Calculated properties

crystal  space group  case  method  remark  result
CuScY (110) surface  I4mm  14.1 Å thick  r²SCAN+D3(BJ)-ATM  -  surface energy γ 1.26 J/m²
AgP2S6V  -  Mg substitutional on P in a sheet, 1-in-4 replacement  HSE  not the ground state; doubtful  conduction band minimum below the vacuum level 5.63 eV
ordered Sn0.4Ge0.6  C2/m  Sb substitutional on Ge (site 2 of 3), 1-in-18 replacement  GGA-PBEsol  -  N(E) within ~0.4 eV of E_F 0.198 states/eV per atom
Ag2S3SeSnSr  P1  neutral native S interstitial, 32-atom supercell  r²SCAN  -  displacement d_max of the most displaced host atom 0.591 Å
AuO  C2/c  -  r²SCAN  -  closest atom–atom distance 2.018 Å
BrIPb  R-3m  neutral native Br interstitial, 24-atom supercell  rVV10  -  total spin moment per cell 0.995 Bohr magnetons; maximum local spin moment 0.323 Bohr magnetons
ordered In0.4Al0.6As (010) surface  Cm  4.1 Å thick  HISS  -  theoretical band gap 2.71 eV
AlAuTa2 (110) surface  P4mm  6.0 Å thick  r²SCAN+SOC  doubtful  N(E) within ~0.2 eV of E_F 0.623 states/eV per atom
Au3PdSn6  P21/c  -  MACE-MPA-0 (machine-learned potential)  -  ΔH_f -0.21 eV atom⁻¹
La3Pd  Pnma  -  SevenNet-l3i5 (machine-learned potential)  -  bulk modulus B_0 33 GPa
AlAsGaSb (010) surface  Pmm2  10.5 Å thick  GGA-PBEsol  -  surface energy γ 0.65 J/m²
Ir5Ti6W  Cmmm  -  r²SCAN  -  lattice parameter a 4.302 Å; b-axis length 12.91 Å; c lattice constant 6.456 Å; density ρ 13.26 g/cm3; mean nearest-neighbour distance 2.672 Å; closest atom–atom distance 2.657 Å
AsMg2N3  Cmc21  Se substitutional on N (next to 1 As), 1-in-24 replacement  HSE  -  theoretical largest E_g near the Fermi energy 1.877 eV; theoretical E_LUMO − E_HOMO 1.301 eV; total spin moment per cell 1 Bohr magnetons; maximum local spin moment 0.285 Bohr magnetons
NNb3O2  P4/mmm  -  HSE  doubtful: it includes the strain energy of another functional's geometry  mixing energy relative to NbO and NbN in the Pm-3m structure -131.5 meV per atom
BaAuSn  P63/mmc  Bi substituting for Sn, 1 in 8  OFR2  -  N(E) within ~0.4 eV of E_F 0.753 states/eV per atom
Li2HCl  R-3m  -  PET-OMat-S+D3(BJ) (machine-learned potential)  -  bulk modulus B_0 36 GPa